formula	space group	theory	Bader partial charge averaged over Y sites [e]	Bader partial charge averaged over B sites [e]	Bader partial charge averaged over O sites [e]
yttrium borate	Pnma, #62	r2SCAN	2.33	2.42	-1.58